Compound & Symmetry & Functional & Energy separation ΔE to the next valence band [eV] \\
\hline
C2H13B11KNO & C2/m & r²SCAN+rVV10 & 0.04 \\